Simulation summary

When a SnSiSSe monolayer of the SnS structure type whose top side carries Si and S and whose bottom side carries Sn and Se (uniform switching path, fixed lattice constants) is calculated with DFT (LDA) (remark: not checked against measurements; the gap closes away from the polar form, so it's sensitive to the k-mesh), the energy barrier for polarization reversal is 459.53 meV per 4-atom cell.